Calculated properties

CsScTe4 [No. 125] | HSE06 hybrid DFT | theoretical Eg (direct): 1.14 eV | theoretical Eg^SOC: 0.36 eV
As7Ba2Br [No. 11] | HSE06 hybrid DFT | theoretical Eg (direct): 1.86 eV
Ba4Hf2O11Sc2 [No. 139] | HSE06 hybrid DFT | theoretical Eg (direct): 3.53 eV
YInTe2 [R-3m] | r2SCANh | theoretical Eg (direct): 1.49 eV | theoretical Eg^SOC: 0.55 eV | ρ_calc: 5.57 g cm⁻³ | decomposition energy ΔEd (compound minus competing phases): 26 meV/atom
O2SnSr [No. 59] | HSE06 hybrid DFT | theoretical Eg (direct): 1.89 eV | theoretical Eg^SOC: 1.79 eV
Ac3LaO9 [No. 2] | HSE06 hybrid DFT | theoretical Eg (direct): 5.05 eV | theoretical Eg^SOC: 4.92 eV | ρ_calc: 7.81 g cm⁻³ | decomposition energy ΔEd (compound minus competing phases): 57 meV/atom
As4Ca5Cu2Ga2S2 [No. 166] | HSE06 hybrid DFT | theoretical Eg (direct): 0.49 eV
BaCaH8Rb4 [No. 53] | r2SCAN meta-GGA | theoretical Eg (direct): 3.24 eV